Simulation summary

- B4 AlN with 2.08% As occupancy of the anion site, fully relaxed Al$_{48}$N$_{47}$As supercell: DFT-r2SCAN (remark: the same calculation in r2SCAN+rVV10 missed its lab check) thickness coupling coefficient kt² 6.5 %